Simulation summary

compound, space group, method, remark, ΔHf [eV per atom]
Hg2AsBr, R3m, PBEsol+D3(BJ), doubtful: it includes the strain energy of another functional's geometry, -0.12